DFT results

With LDA, we obtain for B$_{5}$P$_{3}$As$_{2}$ (space group R3m) (+2% biaxial strain in the (0001) plane) a volume of 13 Å^3/atom.